{"compound": "rhombohedral GaSnO2(01-15) slab", "space_group": "R-3m", "method": "r2SCAN", "electron work function [eV]": 4.24}